SrReON2 in P1 by r2SCAN -> density of electronic states at ε$_F$ 0.17 per eV per atom
KNaPo$_5$ in Cm, no. 8 by r2SCAN+rVV10 -> density of electronic states at ε$_F$ 0.11 per eV per atom
WAlB MAB phase by r2SCAN -> density of electronic states at ε$_F$ 0.19 per eV per atom
YAu$_3$Ga$_3$ in P2$_1$/m, no. 11 by r2SCAN -> density of electronic states at ε$_F$ 0.38 per eV per atom
LaMn$_5$Si$_3$ in Cmcm, no. 63 by r2SCAN -> density of electronic states at ε$_F$ 0.55 per eV per atom
NbMoB$_3$ in Cmcm, no. 63 by r2SCAN -> density of electronic states at ε$_F$ 0.33 per eV per atom
Pd$_4$Cu$_3$Si in I4/mmm, no. 139 by r2SCAN -> density of electronic states at ε$_F$ 0.30 per eV per atom
Zr$_4$Co$_4$Si$_7$ in I4/mmm, no. 139 by r2SCAN -> density of electronic states at ε$_F$ 0.37 per eV per atom
MnFePd$_4$Ga$_2$ in P4/mmm, no. 123 by r2SCAN -> density of electronic states at ε$_F$ 0.41 per eV per atom
WMoBeB in Amm2, no. 38 by r2SCAN -> density of electronic states at ε$_F$ 0.39 per eV per atom
BaSrPdAl in R3m, no. 160 by r2SCAN+rVV10 -> density of electronic states at ε$_F$ 0.67 per eV per atom
Cu4SnSb in F-43m by r2SCAN -> density of electronic states at ε$_F$ 0.28 per eV per atom